Compound, Space group, System, Theory, Remark, Result
(100) IrMg2Si2 surface, "P4/mbm, #127", d_slab = 12.4 Å, r²SCAN+SOC, -, surface energy per unit area 1.74 J/m²
AlCaGeO4F, "C2/c, #15", -, HSE06, -, harmonic average of the effective mass of holes over crystal directions 2.390 m0; shear modulus (VRH average) 67.83 GPa; Young's modulus (Voigt–Reuss–Hill average) 171.5 GPa; Poisson's ratio ν_H in the Hill approximation 0.264; polycrystalline longitudinal sound velocity 7.248 km s⁻¹; v_t (polycrystal) 4.103 km s⁻¹
Ca2NH, R-3m, "(11-20) surface, 7.1 Å film", HISS, -, computed lowest direct bandgap 2.160 eV
cubic perovskite strontium ferrate(IV), "Pm-3m, #221", "Fe-site Sb, substituted fraction x = 1/7", HSE06, -, D(E) averaged from about 0.4 eV below to about 0.4 eV above E_F 0.068 states/eV per atom; spin polarisation in the vicinity of the Fermi level 99.76 %; net spin magnetization integrated over the cell 25 μ_B; largest local magnetic moment (spin contribution) 3.722 μ_B
GaCu2Zr, "Fm-3m, #225", -, r²SCAN, -, enthalpy of formation -0.33 eV per atom
Al2SrTe4, "P4/nbm, #125", "Al-site Mg (site 2 of 2), substituted fraction x = 1/8", r²SCAN, -, ΔE_sub 0.32 eV
(110) Cu2AuRh surface, "P4/mmm, #123", d_slab = 5.8 Å, rVV10, -, workfunction 5.25 eV
GeI2, R-3m, "sheet, 3 layers", LDA, -, harmonic average of the effective mass of holes over crystal directions 1.210 m0
GdRbSe2, "R-3m, #166", -, MS-PBEl, -, largest local magnetic moment (spin contribution) 6.835 μ_B
SnGeSSe, P21/m, "sheet, 2 layers", HSE06@PBE, -, computed lowest direct bandgap 1.622 eV
W3Si5C8, "Cm, #8", "neutral W-site vacancy (site 3 of 3), 32 atoms/cell", r²SCAN, -, D(E) averaged from about 0.4 eV below to about 0.4 eV above E_F 0.163 states/eV per atom
(11-20) ZnAgAu2 surface, "R-3m, #166", d_slab = 13.1 Å, SG4, -, D(E) averaged from about 0.2 eV below to about 0.2 eV above E_F 0.287 states/eV per atom
MgCd3Te4, I-42m, "neutral Te vacancy, 32-atom cell, from the pure elements", AM05, doubtful: it includes the strain energy of another functional's geometry, formation energy E_f 2.81 eV
RuGdO4, "P21/c, #14", -, PBEsol, not the ground state, magnetic moment per atom 1.16 μ_B/atom
HfGe3Si2N8, "R3m, #160", "neutral N-site vacancy (next to 3 Ge and 1 Si), 28 atoms/cell", r²SCAN, -, average outward movement of the atoms coordinating the defect site 0.030 Å; largest displacement magnitude among host-lattice atoms 0.061 Å
Cu2MgSiS2Se2, "Fmm2, #42", -, MACE-MPA-0 (machine-learned potential), -, B_0 64 GPa